Formula & Method & Remark & Result \\
\hline
a single Mo adatom on Cu(110) & transition-state theory on PBEsol with r²SCAN+rVV10's prefactor & the same calculation in r2SCAN+rVV10 missed its lab check on barriers; the adatom is metastable, as it's lower once it enters or rearranges the surface; functionals disagree on its spin; the prefactor is assumed, and may be tenfold off & rate per path of exchange with a surface atom (25 °C) 2.9e+09 s⁻¹; rate per path of exchange with a surface atom (100 °C) 1e+10 s⁻¹; rate per path of exchange with a surface atom (250 °C) 4.3e+10 s⁻¹ \\
single Ru adatom on Ta(110) with 0.25 ML Zn substituted into the top layer & transition-state theory on RPBE with r²SCAN+rVV10's prefactor & not checked against measurements; the added element's arrangement is assumed; the prefactor is assumed, and may be tenfold off & rate per path of exchange with a surface atom (25 °C) 0.40 s⁻¹; rate per path of exchange with a surface atom (100 °C) 160 s⁻¹; rate per path of exchange with a surface atom (250 °C) 140000 s⁻¹; rate per path of exchange with a surface atom (400 °C) 6.3e+06 s⁻¹ \\